First-principles data

Q: What does AM05 give for a neutral tungsten vacancy (V(W)) (next to 3 Mo and 5 W) in W4Mo3 (space group #12) (28-site supercell)?
A: The density of states N(E) averaged over approximately E_F ± 0.4 eV is 0.547 states/eV per atom.

Q: What does PBEsol give for the (001) surface of Co5Pt6Ni (space group Immm) (16.9 Å film)?
A: The workfunction is 5.30 eV.

Q: What does PBEsol give for a zinc atom occupying an aluminum lattice site (Zn(Al)) in AlB2 (space group #191) (site fraction 1/8)?
A: The density of states N(E) averaged over approximately E_F ± 0.4 eV is 0.127 states/eV per atom.

Task: estimate the PBEsol result for a zinc atom occupying a cadmium lattice site (Zn(Cd)) (site 4 of 7) in Cd7Se2Te5 (space group #160) (site fraction 1/21).
Answer: substitution energy E_sub 0.16 eV

Q: What does r²SCAN+rVV10 give for GeBiSbTe4 (space group #6)?
A: The unit cell dimension a is 7.425 Å, the b-axis lattice constant is 4.283 Å, the c is 14.34 Å, the ρ is 6.761 g/cm3, the average nearest-neighbor distance ⟨d_NN⟩ is 2.957 Å and the cell angle beta (conventional cell) is 100.1 deg.

Task: estimate the PBEsol result for a tungsten atom occupying a tantalum lattice site (W(Ta)) in Ba2TiTaO6 (space group #225) (site fraction 1/4).
Answer: density of states N(E) averaged over approximately E_F ± 0.4 eV 0.231 states/eV per atom

Q: What does revTPSS give for NbWS3Te (space group Pmm2)?
A: The density of states N(E) averaged over approximately E_F ± 0.4 eV is 0.483 states/eV per atom.

Task: estimate the vdW-DF-cx result for La2YSbP (space group #26) (remark: doubtful: it includes the strain energy of another functional's geometry).
Answer: ΔH_f -1.16 eV/atom